Calculated properties

r2SCAN+rVV10 predicts that F adsorbed on clean Ag(100), coverage 18.1 nm⁻² (surface area of 1.33 nm² per cell) (remark: a rebuilt layer, which a real surface needn't reach; from a provisional projection) has a pre-modification mean ICOHP of the Ag-Ag back bonds that survive, at surface Ag that becomes bonded to 3 added F of -0.59 eV and an avg. ICOHP (Ag–Ag back bonds, intact), after modification, surface Ag bound to 3 added F of -0.61 eV.